DFT results

According to HSE06 on r2SCAN geometries, interstitial silicon at an a-type threading edge dislocation (TED) in hexagonal SiC in #186 (4H crystal, dislocation running along [0001], b = 1/3⟨11-20⟩, plane of glide (1-100), energetically preferred core of those found, line coverage of one defect per 10.1 Å) (remark: the same calculation in r2SCAN missed its lab check in Si; may not be converged with the cell's size; a better reconstructed core would probably bind less; may include the metastable core's own relaxation) has a binding energy to the dislocation (positive = attractive) for a mid-gap Fermi level, charge state 0 at the core and +2 in the bulk of 10.55 eV, a dislocation binding energy of the defect with charge +2, positive if attractive of 9.15 eV and a dislocation binding energy of the defect with charge 0, positive if attractive of 11.75 eV.

According to r2SCAN, an O atom (bonded to 3 Ga; 3.85 Å from the defect) at interstitial H (charge +1; as a hydroxyl; nearest metals Ga at 2.4 Å, Ga at 2.4 Å, Ga at 2.6 Å, Ga at 2.7 Å and Ga at 3.4 Å) in amorphous Ga2O3 (remark: such values missed their lab check; a learned potential made the glass) has a ¹⁷O NMR quadrupolar coupling parameter C_Q of 5.39 MHz and an EFG asymmetry parameter η of 0.35.